At the DD-PBE0 on HSE06 geometries level, the (V_Zn–V_Zn) defect complex in InGaZnO4 [P2/m] (Ga and Zn ordered in rows, charge -1, spin 1/2, about C1 symmetry, nucleus: In with 6 O at 2.08 to 2.27 Å, 2.27 Å from the atom with the most spin) shows an e²Qq/h of ¹¹⁵In of -209 MHz and an atomic spin population (Voronoi partitioning) of 0.001 electrons. At the PBEsol on HSE06 geometries level, the (F_O–N_O) defect complex in cubic In2O3 (charge +1, spin 1/2, about C1 symmetry, nucleus: In with 5 O at 2.17 to 2.21 Å and 1 N at 2.21 Å, 2.21 Å from the atom with the most spin) shows an e²Qq/h of ¹¹⁵In of 160 MHz and an atomic spin population (Voronoi partitioning) of -0.002 electrons.